{"formula": "ordered Sn0.5Ge0.5SSe", "sg": "Cm", "case": "2D form, 4 layers", "xc": "SevenNet-0+D3(BJ) (machine-learned potential)", "cleavage energy Ecl [J m-2]": 0.3}
{"formula": "CaMg2Cu2(110) surface", "sg": "Cmc21", "case": "8.1 Å film", "xc": "DFT-r2SCAN", "surface energy [J m-2]": 1.0}